First-principles data

At the mBEEF level, CdLa3Y2 intermetallic in P4/mmm, no. 123 shows an E_f of -0.1 eV per atom. According to HSE06, LaAg5Ba2Se5S in Cm, no. 8 (+1% biaxial strain in the (010) plane) has a calculated minimum direct band gap of 2.048 eV. At the r2SCAN level, ordered K0.5Na0.5AgSe in P-3m1, no. 164 shows a me* of 0.08 m_e. According to HSE12s, L12 Ir3Ti in Pm-3m, no. 221 has a mean density of states in a window of roughly ±0.4 eV centred on EF of 0.536 states/eV per atom. At the PBEsol on HSE06 bands+SOC level, CsKMg2Sb2 in P4mm shows a hole mobility μh at 300 K (averaged over directions) of 49.81 cm²/Vs, a μh,ab (300 K) of 69.05 cm²/Vs and a μh (∥ c, 300 K) of 11.33 cm²/Vs. At the r2SCAN level, Sr2Pd2Ag in Immm shows a volume of 24 Å^3/atom. At the vdW-DF-C09 level, RbLiCu2Br4 in I222 shows a calculated minimum direct band gap of 2.812 eV. At the LDA level, Mo3Rh2Pt intermetallic in P4/mmm, no. 123 (remark: doubtful: it includes the strain energy of another functional's geometry) shows an E_f of -0.2 eV per atom.